Simulation summary

## NaLiPd6 (C2/m), under +2% of biaxial strain in the (001) plane ({101} on the underlying tetragonal axes)
DFT-PBEsol results
average DOS within approximately ±0.4 eV of the Fermi level: 0.995 states/eV per atom

## Al3N2P (P3m1), neutral Al vacancy (site 3 of 6), 36-atom cell
DFT (LDA) results
average DOS within approximately ±0.4 eV of the Fermi level: 0.168 states/eV per atom

## A15 Mo₃Pt (No. 223)
DFT-PBEsol results
average DOS within approximately ±0.4 eV of the Fermi level: 0.981 states/eV per atom

## rhombohedral Ni₄GeSi₃ (No. 146), Pb_Ge, substitution level 1/4
DFT-r2SCAN results
average DOS within approximately ±0.4 eV of the Fermi level: 0.379 states/eV per atom

## rhombohedral TiAl₃O₆ (No. 146)
DFT-r2SCAN results
average DOS within approximately ±0.4 eV of the Fermi level: 0.269 states/eV per atom
degree of spin polarisation around EF: 99.98 %
maximum local spin moment: 0.908 μB

## TiMoN2 (P-6m2), O substituting for N, 1 in 18
DFT-PBE results
average DOS within approximately ±0.4 eV of the Fermi level: 0.318 states/eV per atom

## tetragonal NaYAsBr (No. 123), neutral Yᵢ, supercell of 32 atoms
TPSS results
average DOS within approximately ±0.4 eV of the Fermi level: 0.197 states/eV per atom

## pyrite-type CuSe₂, Fe_Cu, substitution level 1/8
DFT-PBEsol results
remark: doubtful
average DOS within approximately ±0.4 eV of the Fermi level: 0.558 states/eV per atom

## hexagonal Mn₃Pd₃SiGe₂ (No. 189)
WC results
average DOS within approximately ±0.4 eV of the Fermi level: 0.440 states/eV per atom
degree of spin polarisation around EF: -55.96 %
maximum local spin moment: 3.236 μB

## fcc Ni, Mn_Ni, substitution level 1/27
DFT-PBE results
average DOS within approximately ±0.4 eV of the Fermi level: 1.458 states/eV per atom
degree of spin polarisation around EF: -61.40 %
total spin moment per cell: 19.91 μB
maximum local spin moment: 3.194 μB

## monoclinic Pt₂SSe₃ (No. 6)
PBE+D3(BJ) results
average DOS within approximately ±0.4 eV of the Fermi level: 0.227 states/eV per atom

## RuIr3 (Pm-3m)
PBE+SOC results
average DOS within approximately ±0.4 eV of the Fermi level: 0.991 states/eV per atom

## rutile RuO₂, neutral Nᵢ, (001)-oriented, in-plane biaxial strain of +1%, supercell size 24 atoms
DFT-PBEsol results
average DOS within approximately ±0.4 eV of the Fermi level: 0.588 states/eV per atom

## hexagonal Ti₄HgPbC₂ (No. 187), Bi_Pb, substitution level 1/4
DFT-PBEsol results
average DOS within approximately ±0.4 eV of the Fermi level: 0.524 states/eV per atom

## cubic PdCd₃ (No. 221), neutral Cdᵢ, supercell of 32 atoms
vdW-DF-cx results
average DOS within approximately ±0.4 eV of the Fermi level: 0.289 states/eV per atom

## BeGeAs2 (Cm)
DFT-PBE results
average DOS within approximately ±0.4 eV of the Fermi level: 0.076 states/eV per atom